Calculated properties

Calculations on BeLiVO4 (#82) with GGA-PBEsol yield a calculated E_gap of 3.64 eV. With r²SCAN+SOC, we obtain for c-Zr3N4 (-1% biaxial strain in the (001) plane) a calculated E_gap of 0.92 eV. When unstrained Zr3N4 (cubic Th3P4 type, I-43d) is measured, the band gap is 1.6 eV (direct; spectroscopy combined with theory, soft X-ray spectroscopy). Calculations on CdZn7Se2Te6 (Pmm2) (+0.8% biaxial strain in the (010) plane) with HSEsol yield a calculated E_gap of 1.71 eV. Calculations on PdGeS4 (P2/m) with PBEsol+DMFT yield a calculated E_gap of 0.54 eV. With HSE, we obtain for AcZn2VN4 (I-42m) (+2% uniaxial strain along [001]) a calculated E_gap of 2.35 eV. Calculations on MgZn4Se3Te2 (#160) (+2% biaxial strain in the (0001) plane) with RS-DDH+SOC yield a calculated E_gap of 1.34 eV. With SCAN, we obtain for NaZnAs (#187) a calculated E_gap of 0.39 eV. Calculations on InNi2Si2 (#139) with HSE yield a calculated E_gap of 0.00 eV. Calculations on zincblende ZnSe (+4.5% uniaxial strain along [110]) with r²SCAN+D3(BJ) yield a calculated E_gap of 1.78 eV. In the lab, unstrained ZnSe (zincblende, F-43m) shows a band gap of 2.7 eV (298 K). Calculations on In3IrAu2 (#123) (on the lattice of Mg3IrAu2) with HSE yield a calculated E_gap of 0.00 eV. Calculations on Zr2V2C3Si (#44) with HSE yield a calculated E_gap of 0.00 eV. With GGA-PBEsol, we obtain for delta-HfN (+2.4% uniaxial strain along [111], other dimensions held) a calculated E_gap of 0.00 eV. Measurements on unstrained HfN (Fm-3m) find a band gap of 0 eV (a metal, no gap). Calculations on Y2AlSi3 (#44) with MS2 yield a calculated E_gap of 0.00 eV. With WC, we obtain for Rb2LiYBr6 (#225) (on the lattice of Rb2LiYCl6) a calculated E_gap of 3.85 eV. With DFT-LDA, we obtain for SrCaI3Br (#12) a calculated E_gap of 3.53 eV. Calculations on Na2Se5 (C2/m) (on the lattice of Na2Te5) with DFT-LDA yield a calculated E_gap of 0.17 eV.